Relaxed structures from a DFT study of atomic I adsorbed on Ir(111) precovered with 2.9 PF3 per nm²

They can include metastable forms and reference structures, such as a clean host or a free molecule. Learned potentials proposed many of the starting structures, and made any amorphous part.

A slab (F9IIr96P3), relaxed in rev-vdW-DF2 with the first 64 atoms held:
109
Lattice="10.9144 0 0 -5.4572 9.4522 0 0 0 27.5" pbc="T T F"
Ir 1.364 0.788 6
Ir 4.093 0.788 6
Ir 6.822 0.788 6
Ir 9.55 0.788 6
Ir 0 3.151 6
Ir 2.729 3.151 6
Ir 5.457 3.151 6
Ir 8.186 3.151 6
Ir -1.364 5.514 6
Ir 1.364 5.514 6
Ir 4.093 5.514 6
Ir 6.822 5.514 6
Ir -2.729 7.877 6
Ir 0 7.877 6
Ir 2.729 7.877 6
Ir 5.457 7.877 6
Ir 0 0 8.228
Ir 2.729 0 8.228
Ir 5.457 0 8.228
Ir 8.186 0 8.228
Ir -1.364 2.363 8.228
Ir 1.364 2.363 8.228
Ir 4.093 2.363 8.228
Ir 6.822 2.363 8.228
Ir -2.729 4.726 8.228
Ir 0 4.726 8.228
Ir 2.729 4.726 8.228
Ir 5.457 4.726 8.228
Ir -4.093 7.089 8.228
Ir -1.364 7.089 8.228
Ir 1.364 7.089 8.228
Ir 4.093 7.089 8.228
Ir 0 1.575 10.456
Ir 2.729 1.575 10.456
Ir 5.457 1.575 10.456
Ir 8.186 1.575 10.456
Ir -1.364 3.938 10.456
Ir 1.364 3.938 10.456
Ir 4.093 3.938 10.456
Ir 6.822 3.938 10.456
Ir -2.729 6.301 10.456
Ir 0 6.301 10.456
Ir 2.729 6.301 10.456
Ir 5.457 6.301 10.456
Ir -4.093 8.665 10.456
Ir -1.364 8.665 10.456
Ir 1.364 8.665 10.456
Ir 4.093 8.665 10.456
Ir 1.364 0.788 12.684
Ir 4.093 0.788 12.684
Ir 6.822 0.788 12.684
Ir 9.55 0.788 12.684
Ir 0 3.151 12.684
Ir 2.729 3.151 12.684
Ir 5.457 3.151 12.684
Ir 8.186 3.151 12.684
Ir -1.364 5.514 12.684
Ir 1.364 5.514 12.684
Ir 4.093 5.514 12.684
Ir 6.822 5.514 12.684
Ir -2.729 7.877 12.684
Ir 0 7.877 12.684
Ir 2.729 7.877 12.684
Ir 5.457 7.877 12.684
Ir 5.473 0.003 14.936
Ir -1.364 2.367 14.893
Ir 1.374 2.374 14.897
Ir 4.1 2.358 14.9
Ir 6.813 2.357 14.905
Ir -2.723 4.734 14.911
Ir 0.011 4.723 14.906
Ir 2.718 4.725 14.937
Ir 5.461 4.72 14.89
Ir -4.079 7.077 14.905
Ir -1.37 7.077 14.913
Ir 1.363 7.084 14.906
Ir 4.094 7.084 14.902
Ir 2.725 9.449 14.896
Ir 5.452 9.441 14.913
Ir -2.717 9.451 14.885
Ir 2.731 1.546 17.063
Ir 0.005 1.563 17.059
Ir 8.216 1.599 17.062
Ir -1.362 3.913 17.066
Ir 4.119 3.942 17.067
Ir 6.825 3.931 17.067
Ir -0.002 6.292 17.066
Ir 2.748 6.26 17.089
Ir 5.48 6.275 17.066
Ir -4.076 8.68 17.063
Ir -1.377 8.661 17.066
Ir 1.341 8.669 17.097
Ir 4.154 8.69 17.106
Ir 5.46 1.582 17.314
Ir 1.368 3.915 17.32
Ir -2.722 6.298 17.311
I 2.783 7.886 19.295
P 5.456 1.634 19.462
P 1.313 3.749 19.464
P -2.754 6.305 19.462
F 6.827 1.658 20.239
F 1.661 2.376 20.152
F 4.768 2.829 20.22
F -0.034 4.03 20.232
F 7.857 4.971 20.239
F -3.782 7.228 20.218
F 4.783 0.457 20.262
F 2.247 4.661 20.347
F -1.463 6.732 20.254

A slab (F9IIr96P3), relaxed in rev-vdW-DF2 with the first 64 atoms held:
109
Lattice="10.9144 0 0 -5.4572 9.4522 0 0 0 27.5" pbc="T T F"
Ir 1.364 0.788 6
Ir 4.093 0.788 6
Ir 6.822 0.788 6
Ir 9.55 0.788 6
Ir 0 3.151 6
Ir 2.729 3.151 6
Ir 5.457 3.151 6
Ir 8.186 3.151 6
Ir -1.364 5.514 6
Ir 1.364 5.514 6
Ir 4.093 5.514 6
Ir 6.822 5.514 6
Ir -2.729 7.877 6
Ir 0 7.877 6
Ir 2.729 7.877 6
Ir 5.457 7.877 6
Ir 0 0 8.228
Ir 2.729 0 8.228
Ir 5.457 0 8.228
Ir 8.186 0 8.228
Ir -1.364 2.363 8.228
Ir 1.364 2.363 8.228
Ir 4.093 2.363 8.228
Ir 6.822 2.363 8.228
Ir -2.729 4.726 8.228
Ir 0 4.726 8.228
Ir 2.729 4.726 8.228
Ir 5.457 4.726 8.228
Ir -4.093 7.089 8.228
Ir -1.364 7.089 8.228
Ir 1.364 7.089 8.228
Ir 4.093 7.089 8.228
Ir 0 1.575 10.456
Ir 2.729 1.575 10.456
Ir 5.457 1.575 10.456
Ir 8.186 1.575 10.456
Ir -1.364 3.938 10.456
Ir 1.364 3.938 10.456
Ir 4.093 3.938 10.456
Ir 6.822 3.938 10.456
Ir -2.729 6.301 10.456
Ir 0 6.301 10.456
Ir 2.729 6.301 10.456
Ir 5.457 6.301 10.456
Ir -4.093 8.665 10.456
Ir -1.364 8.665 10.456
Ir 1.364 8.665 10.456
Ir 4.093 8.665 10.456
Ir 1.364 0.788 12.684
Ir 4.093 0.788 12.684
Ir 6.822 0.788 12.684
Ir 9.55 0.788 12.684
Ir 0 3.151 12.684
Ir 2.729 3.151 12.684
Ir 5.457 3.151 12.684
Ir 8.186 3.151 12.684
Ir -1.364 5.514 12.684
Ir 1.364 5.514 12.684
Ir 4.093 5.514 12.684
Ir 6.822 5.514 12.684
Ir -2.729 7.877 12.684
Ir 0 7.877 12.684
Ir 2.729 7.877 12.684
Ir 5.457 7.877 12.684
Ir 2.733 0.006 14.914
Ir 1.37 2.349 14.935
Ir -1.348 2.362 14.903
Ir 4.09 2.358 14.902
Ir 6.837 2.354 14.919
Ir -2.721 4.732 14.881
Ir 0.007 4.738 14.912
Ir 2.736 4.722 14.878
Ir 5.46 4.731 14.902
Ir -1.357 7.085 14.909
Ir 1.358 7.077 14.912
Ir 4.108 7.091 14.935
Ir 6.818 7.083 14.914
Ir -5.446 9.446 14.898
Ir -0.002 9.442 14.881
Ir 2.738 9.439 14.903
Ir 0.037 1.593 17.096
Ir 5.482 1.565 17.061
Ir 8.15 1.596 17.107
Ir 1.39 3.944 17.065
Ir 4.094 3.938 17.071
Ir 6.843 3.922 17.061
Ir -1.371 3.956 17.065
Ir -2.717 6.285 17.07
Ir 2.737 6.277 17.065
Ir -4.061 8.646 17.063
Ir 4.096 8.623 17.096
Ir -1.344 8.663 17.069
Ir 1.346 8.661 17.065
Ir 2.763 1.573 17.311
Ir 0.016 6.292 17.316
Ir 5.477 6.273 17.312
I 9.509 0.812 19.305
P 2.844 1.604 19.458
P 5.494 6.185 19.458
P -0.029 6.317 19.464
F 4.237 1.605 20.191
F 2.192 2.805 20.24
F 6.22 4.995 20.189
F 4.13 6.114 20.241
F -1.22 7.027 20.21
F 2.176 0.434 20.274
F -0.067 4.955 20.253
F 1.151 6.993 20.255
F 6.145 7.363 20.276

A slab (F9IIr96P3), relaxed in rev-vdW-DF2 with the first 64 atoms held:
109
Lattice="10.9144 0 0 -5.4572 9.4522 0 0 0 27.5" pbc="T T F"
Ir 1.364 0.788 6
Ir 4.093 0.788 6
Ir 6.822 0.788 6
Ir 9.55 0.788 6
Ir 0 3.151 6
Ir 2.729 3.151 6
Ir 5.457 3.151 6
Ir 8.186 3.151 6
Ir -1.364 5.514 6
Ir 1.364 5.514 6
Ir 4.093 5.514 6
Ir 6.822 5.514 6
Ir -2.729 7.877 6
Ir 0 7.877 6
Ir 2.729 7.877 6
Ir 5.457 7.877 6
Ir 0 0 8.228
Ir 2.729 0 8.228
Ir 5.457 0 8.228
Ir 8.186 0 8.228
Ir -1.364 2.363 8.228
Ir 1.364 2.363 8.228
Ir 4.093 2.363 8.228
Ir 6.822 2.363 8.228
Ir -2.729 4.726 8.228
Ir 0 4.726 8.228
Ir 2.729 4.726 8.228
Ir 5.457 4.726 8.228
Ir -4.093 7.089 8.228
Ir -1.364 7.089 8.228
Ir 1.364 7.089 8.228
Ir 4.093 7.089 8.228
Ir 0 1.575 10.456
Ir 2.729 1.575 10.456
Ir 5.457 1.575 10.456
Ir 8.186 1.575 10.456
Ir -1.364 3.938 10.456
Ir 1.364 3.938 10.456
Ir 4.093 3.938 10.456
Ir 6.822 3.938 10.456
Ir -2.729 6.301 10.456
Ir 0 6.301 10.456
Ir 2.729 6.301 10.456
Ir 5.457 6.301 10.456
Ir -4.093 8.665 10.456
Ir -1.364 8.665 10.456
Ir 1.364 8.665 10.456
Ir 4.093 8.665 10.456
Ir 1.364 0.788 12.684
Ir 4.093 0.788 12.684
Ir 6.822 0.788 12.684
Ir 9.55 0.788 12.684
Ir 0 3.151 12.684
Ir 2.729 3.151 12.684
Ir 5.457 3.151 12.684
Ir 8.186 3.151 12.684
Ir -1.364 5.514 12.684
Ir 1.364 5.514 12.684
Ir 4.093 5.514 12.684
Ir 6.822 5.514 12.684
Ir -2.729 7.877 12.684
Ir 0 7.877 12.684
Ir 2.729 7.877 12.684
Ir 5.457 7.877 12.684
Ir 2.733 0.006 14.914
Ir 1.371 2.349 14.935
Ir -1.348 2.362 14.903
Ir 4.09 2.358 14.902
Ir 6.837 2.354 14.919
Ir -2.721 4.732 14.881
Ir 0.007 4.738 14.912
Ir 2.736 4.722 14.878
Ir 5.46 4.731 14.902
Ir -1.357 7.085 14.909
Ir 1.358 7.077 14.912
Ir 4.108 7.091 14.935
Ir 6.818 7.083 14.914
Ir -5.446 9.446 14.898
Ir -0.002 9.442 14.88
Ir 2.738 9.439 14.903
Ir 0.037 1.593 17.096
Ir 5.482 1.565 17.061
Ir 8.15 1.596 17.107
Ir 1.39 3.943 17.065
Ir 4.094 3.938 17.071
Ir 6.843 3.922 17.061
Ir -1.371 3.957 17.066
Ir -2.717 6.285 17.069
Ir 2.736 6.277 17.065
Ir -4.062 8.646 17.063
Ir 4.096 8.623 17.096
Ir -1.344 8.662 17.07
Ir 1.346 8.662 17.065
Ir 2.763 1.573 17.312
Ir 0.016 6.292 17.316
Ir 5.476 6.273 17.312
I 9.508 0.812 19.305
P 2.851 1.597 19.459
P 5.487 6.186 19.459
P -0.026 6.32 19.464
F 4.245 1.549 20.187
F 2.243 2.818 20.244
F 6.193 4.986 20.192
F 4.119 6.136 20.237
F -1.256 6.96 20.211
F 2.147 0.45 20.275
F 0.022 4.962 20.256
F 1.113 7.07 20.25
F 6.152 7.356 20.276

A slab (F9IIr96P3), relaxed in rev-vdW-DF2 with the first 64 atoms held:
109
Lattice="10.9144 0 0 -5.4572 9.4522 0 0 0 27.5" pbc="T T F"
Ir 1.364 0.788 6
Ir 4.093 0.788 6
Ir 6.822 0.788 6
Ir 9.55 0.788 6
Ir 0 3.151 6
Ir 2.729 3.151 6
Ir 5.457 3.151 6
Ir 8.186 3.151 6
Ir -1.364 5.514 6
Ir 1.364 5.514 6
Ir 4.093 5.514 6
Ir 6.822 5.514 6
Ir -2.729 7.877 6
Ir 0 7.877 6
Ir 2.729 7.877 6
Ir 5.457 7.877 6
Ir 0 0 8.228
Ir 2.729 0 8.228
Ir 5.457 0 8.228
Ir 8.186 0 8.228
Ir -1.364 2.363 8.228
Ir 1.364 2.363 8.228
Ir 4.093 2.363 8.228
Ir 6.822 2.363 8.228
Ir -2.729 4.726 8.228
Ir 0 4.726 8.228
Ir 2.729 4.726 8.228
Ir 5.457 4.726 8.228
Ir -4.093 7.089 8.228
Ir -1.364 7.089 8.228
Ir 1.364 7.089 8.228
Ir 4.093 7.089 8.228
Ir 0 1.575 10.456
Ir 2.729 1.575 10.456
Ir 5.457 1.575 10.456
Ir 8.186 1.575 10.456
Ir -1.364 3.938 10.456
Ir 1.364 3.938 10.456
Ir 4.093 3.938 10.456
Ir 6.822 3.938 10.456
Ir -2.729 6.301 10.456
Ir 0 6.301 10.456
Ir 2.729 6.301 10.456
Ir 5.457 6.301 10.456
Ir -4.093 8.665 10.456
Ir -1.364 8.665 10.456
Ir 1.364 8.665 10.456
Ir 4.093 8.665 10.456
Ir 1.364 0.788 12.684
Ir 4.093 0.788 12.684
Ir 6.822 0.788 12.684
Ir 9.55 0.788 12.684
Ir 0 3.151 12.684
Ir 2.729 3.151 12.684
Ir 5.457 3.151 12.684
Ir 8.186 3.151 12.684
Ir -1.364 5.514 12.684
Ir 1.364 5.514 12.684
Ir 4.093 5.514 12.684
Ir 6.822 5.514 12.684
Ir -2.729 7.877 12.684
Ir 0 7.877 12.684
Ir 2.729 7.877 12.684
Ir 5.457 7.877 12.684
Ir -0.004 0.005 14.937
Ir 5.473 0.004 14.937
Ir 8.192 0.001 14.898
Ir -1.355 2.355 14.913
Ir 1.361 2.352 14.901
Ir 4.101 2.352 14.902
Ir 6.819 2.357 14.911
Ir -2.724 4.729 14.912
Ir -0.003 4.723 14.883
Ir 2.733 4.734 14.913
Ir 5.471 4.722 14.883
Ir -4.078 7.085 14.911
Ir -1.373 7.083 14.91
Ir 1.363 7.095 14.905
Ir 4.103 7.095 14.903
Ir -2.722 9.451 14.88
Ir 2.741 1.566 17.069
Ir 8.199 1.594 17.063
Ir -1.34 3.931 17.069
Ir 1.373 3.945 17.06
Ir 4.102 3.942 17.06
Ir 6.82 3.935 17.069
Ir 2.745 6.236 17.105
Ir 0.004 6.272 17.064
Ir 5.482 6.271 17.065
Ir -4.059 8.659 17.067
Ir -1.376 8.661 17.069
Ir 1.341 8.665 17.099
Ir 4.137 8.671 17.095
Ir 0.027 1.579 17.311
Ir 5.457 1.582 17.31
Ir -2.713 6.292 17.316
I 2.736 7.808 19.305
P 0.096 1.63 19.458
P 5.394 1.637 19.457
P -2.712 6.244 19.464
F 0.791 0.449 20.235
F 4.689 0.465 20.238
F 0.815 2.821 20.193
F 4.691 2.837 20.194
F -2.696 4.856 20.208
F 6.743 1.651 20.271
F 9.666 1.656 20.276
F -3.904 6.896 20.256
F -1.531 6.921 20.253

A slab (F9IIr96P3), relaxed in rev-vdW-DF2 with the first 64 atoms held:
109
Lattice="10.9144 0 0 -5.4572 9.4522 0 0 0 27.5" pbc="T T F"
Ir 1.364 0.788 6
Ir 4.093 0.788 6
Ir 6.822 0.788 6
Ir 9.55 0.788 6
Ir 0 3.151 6
Ir 2.729 3.151 6
Ir 5.457 3.151 6
Ir 8.186 3.151 6
Ir -1.364 5.514 6
Ir 1.364 5.514 6
Ir 4.093 5.514 6
Ir 6.822 5.514 6
Ir -2.729 7.877 6
Ir 0 7.877 6
Ir 2.729 7.877 6
Ir 5.457 7.877 6
Ir 0 0 8.228
Ir 2.729 0 8.228
Ir 5.457 0 8.228
Ir 8.186 0 8.228
Ir -1.364 2.363 8.228
Ir 1.364 2.363 8.228
Ir 4.093 2.363 8.228
Ir 6.822 2.363 8.228
Ir -2.729 4.726 8.228
Ir 0 4.726 8.228
Ir 2.729 4.726 8.228
Ir 5.457 4.726 8.228
Ir -4.093 7.089 8.228
Ir -1.364 7.089 8.228
Ir 1.364 7.089 8.228
Ir 4.093 7.089 8.228
Ir 0 1.575 10.456
Ir 2.729 1.575 10.456
Ir 5.457 1.575 10.456
Ir 8.186 1.575 10.456
Ir -1.364 3.938 10.456
Ir 1.364 3.938 10.456
Ir 4.093 3.938 10.456
Ir 6.822 3.938 10.456
Ir -2.729 6.301 10.456
Ir 0 6.301 10.456
Ir 2.729 6.301 10.456
Ir 5.457 6.301 10.456
Ir -4.093 8.665 10.456
Ir -1.364 8.665 10.456
Ir 1.364 8.665 10.456
Ir 4.093 8.665 10.456
Ir 1.364 0.788 12.684
Ir 4.093 0.788 12.684
Ir 6.822 0.788 12.684
Ir 9.55 0.788 12.684
Ir 0 3.151 12.684
Ir 2.729 3.151 12.684
Ir 5.457 3.151 12.684
Ir 8.186 3.151 12.684
Ir -1.364 5.514 12.684
Ir 1.364 5.514 12.684
Ir 4.093 5.514 12.684
Ir 6.822 5.514 12.684
Ir -2.729 7.877 12.684
Ir 0 7.877 12.684
Ir 2.729 7.877 12.684
Ir 5.457 7.877 12.684
Ir -1.363 2.367 14.883
Ir 1.373 2.371 14.901
Ir 4.097 2.358 14.88
Ir 6.822 2.374 14.91
Ir 0.011 4.722 14.913
Ir 2.722 4.727 14.938
Ir 5.468 4.715 14.911
Ir 8.185 4.721 14.912
Ir -4.083 7.079 14.883
Ir -1.36 7.094 14.911
Ir 1.367 7.084 14.898
Ir 4.092 7.078 14.903
Ir 0.004 9.436 14.938
Ir 5.452 9.444 14.913
Ir -2.715 9.45 14.903
Ir 2.723 9.45 14.905
Ir -0.002 1.564 17.06
Ir 2.743 1.569 17.069
Ir 5.454 1.587 17.069
Ir 8.213 1.587 17.064
Ir -1.346 3.921 17.069
Ir 4.115 3.912 17.067
Ir -2.727 6.305 17.069
Ir -0.01 6.281 17.062
Ir 2.745 6.26 17.095
Ir 5.496 6.295 17.065
Ir -4.092 8.656 17.06
Ir 1.352 8.684 17.099
Ir 4.158 8.684 17.105
Ir 1.374 3.913 17.311
Ir 6.838 3.929 17.316
Ir -1.371 8.661 17.311
I 2.793 7.904 19.305
P 1.366 3.828 19.458
P 6.879 3.953 19.465
P -1.45 8.687 19.458
F 4.639 0.448 20.238
F 0.718 2.597 20.193
F 2.735 3.844 20.236
F 8.088 4.635 20.209
F -2.841 8.661 20.194
F 6.884 2.592 20.254
F 5.717 4.659 20.256
F 0.648 4.966 20.275
F -0.759 7.53 20.273

A slab (F9Ir96P3), relaxed in rev-vdW-DF2 with the first 64 atoms held:
108
Lattice="10.9144 0 0 -5.4572 9.4522 0 0 0 27.5" pbc="T T F"
Ir 1.364 0.788 6
Ir 4.093 0.788 6
Ir 6.822 0.788 6
Ir 9.55 0.788 6
Ir 0 3.151 6
Ir 2.729 3.151 6
Ir 5.457 3.151 6
Ir 8.186 3.151 6
Ir -1.364 5.514 6
Ir 1.364 5.514 6
Ir 4.093 5.514 6
Ir 6.822 5.514 6
Ir -2.729 7.877 6
Ir 0 7.877 6
Ir 2.729 7.877 6
Ir 5.457 7.877 6
Ir 0 0 8.228
Ir 2.729 0 8.228
Ir 5.457 0 8.228
Ir 8.186 0 8.228
Ir -1.364 2.363 8.228
Ir 1.364 2.363 8.228
Ir 4.093 2.363 8.228
Ir 6.822 2.363 8.228
Ir -2.729 4.726 8.228
Ir 0 4.726 8.228
Ir 2.729 4.726 8.228
Ir 5.457 4.726 8.228
Ir -4.093 7.089 8.228
Ir -1.364 7.089 8.228
Ir 1.364 7.089 8.228
Ir 4.093 7.089 8.228
Ir 0 1.575 10.456
Ir 2.729 1.575 10.456
Ir 5.457 1.575 10.456
Ir 8.186 1.575 10.456
Ir -1.364 3.938 10.456
Ir 1.364 3.938 10.456
Ir 4.093 3.938 10.456
Ir 6.822 3.938 10.456
Ir -2.729 6.301 10.456
Ir 0 6.301 10.456
Ir 2.729 6.301 10.456
Ir 5.457 6.301 10.456
Ir -4.093 8.665 10.456
Ir -1.364 8.665 10.456
Ir 1.364 8.665 10.456
Ir 4.093 8.665 10.456
Ir 1.364 0.788 12.684
Ir 4.093 0.788 12.684
Ir 6.822 0.788 12.684
Ir 9.55 0.788 12.684
Ir 0 3.151 12.684
Ir 2.729 3.151 12.684
Ir 5.457 3.151 12.684
Ir 8.186 3.151 12.684
Ir -1.364 5.514 12.684
Ir 1.364 5.514 12.684
Ir 4.093 5.514 12.684
Ir 6.822 5.514 12.684
Ir -2.729 7.877 12.684
Ir 0 7.877 12.684
Ir 2.729 7.877 12.684
Ir 5.457 7.877 12.684
Ir 2.733 0.005 14.916
Ir -1.351 2.367 14.896
Ir 1.379 2.359 14.913
Ir 4.086 2.357 14.912
Ir 6.816 2.366 14.899
Ir -2.724 4.732 14.887
Ir 0.008 4.737 14.914
Ir 2.735 4.723 14.886
Ir 5.46 4.735 14.913
Ir -1.355 7.084 14.916
Ir 1.359 7.077 14.914
Ir 4.104 7.077 14.912
Ir 6.82 7.083 14.916
Ir -5.444 9.445 14.888
Ir -0.002 9.445 14.887
Ir 2.732 9.439 14.896
Ir -0.011 1.566 17.073
Ir 5.497 1.567 17.069
Ir 8.202 1.566 17.075
Ir -1.371 3.917 17.069
Ir 1.382 3.934 17.069
Ir 4.095 3.934 17.071
Ir 6.848 3.91 17.073
Ir -2.711 6.284 17.068
Ir 2.747 6.288 17.069
Ir -4.097 8.664 17.067
Ir -1.344 8.663 17.068
Ir 1.379 8.68 17.074
Ir 4.095 8.68 17.068
Ir 2.741 1.567 17.303
Ir 0.016 6.294 17.303
Ir 5.473 6.292 17.304
P 2.742 1.563 19.458
P 0.016 6.296 19.458
P 5.48 6.291 19.458
F 2.077 0.361 20.223
F 4.11 1.587 20.226
F 2.034 2.736 20.228
F -0.624 5.087 20.227
F 4.817 5.09 20.226
F 1.387 6.347 20.224
F 6.854 6.311 20.221
F -0.711 7.46 20.226
F 4.779 7.464 20.232
